Calculated properties

Ca5Cu2Ga (I4/mcm) | r²SCAN | bare plasma frequency ωpl: 2.41 eV | root mean square (RMS) electron velocity on the Fermi surface: 3.24 ×10⁵ m/s | interconnect figure of merit ρλ: 29.4 ×10⁻¹⁶ Ω m² | minimum unscreened plasma frequency: 2.38 eV | ħω_p (max): 2.42 eV | product of bulk resistivity and mean free path (ρ0λ) along the optimal axis: 28.4 ×10⁻¹⁶ Ω m²
LaS6Y4 (Cmcm) | r²SCAN | bare plasma frequency ωpl: 3.27 eV | root mean square (RMS) electron velocity on the Fermi surface: 5.46 ×10⁵ m/s | interconnect figure of merit ρλ: 26.5 ×10⁻¹⁶ Ω m² | minimum unscreened plasma frequency: 1.31 eV | ħω_p (max): 3.98 eV | product of bulk resistivity and mean free path (ρ0λ) along the optimal axis: 18.4 ×10⁻¹⁶ Ω m²
In2MgZn (R-3m) | r²SCAN | bare plasma frequency ωpl: 7.66 eV | root mean square (RMS) electron velocity on the Fermi surface: 12.7 ×10⁵ m/s | interconnect figure of merit ρλ: 11.2 ×10⁻¹⁶ Ω m² | minimum unscreened plasma frequency: 6.01 eV | ħω_p (max): 8.37 eV | product of bulk resistivity and mean free path (ρ0λ) along the optimal axis: 9.59 ×10⁻¹⁶ Ω m²
CeFe9Si4 (I4/mcm) | r²SCAN | bare plasma frequency ωpl: 2.52 eV | root mean square (RMS) electron velocity on the Fermi surface: 2.10 ×10⁵ m/s | interconnect figure of merit ρλ: 20.1 ×10⁻¹⁶ Ω m² | minimum unscreened plasma frequency: 2.35 eV | ħω_p (max): 2.82 eV | product of bulk resistivity and mean free path (ρ0λ) along the optimal axis: 16.4 ×10⁻¹⁶ Ω m²